Computed values

ReMoS₂Te₂ (Imm2), under biaxial strain of -1% in the (001) plane by PET-OMAD-S (machine-learned potential) => atomic volume 21 A^3/atom
Ni₃PdSi₂ (P3̄m1), pressurized to 6 GPa by GGA-PBE => near-Fermi-level density of states (DOS, window half-width ≈ 0.2 eV) 0.536 states/eV per atom
PtSnTe₄, ultrathin sheet by GGA-PBE => mean 2D Young's modulus 51.91 N/m
Nb₂TaAsO₁₀ (Pm) by GGA-PBE => atomic volume 16 A^3/atom
wurtzite aluminum antimonide (P6₃mc), under biaxial strain of +0.8% in the (0001) plane by CHGNet 0.3.0 (machine-learned potential) => strain energy per atom 0.955 meV atom⁻¹, mean biaxial stress (tension positive) 0.532 GPa
Al₃GaSb₄ (R3m) by mBJ => calculated minimum direct band gap 1.079 eV
Pb₂GeSiO₈ (P3m1) by GGA-PBE (remark: doubtful: it includes the strain energy of another functional's geometry) => E_f -1.1 eV/atom
Ni₃CoSi₈ (Pmmm), under biaxial strain of +1% in the (001) plane by LDA => near-Fermi-level density of states (DOS, window half-width ≈ 0.4 eV) 0.227 states/eV per atom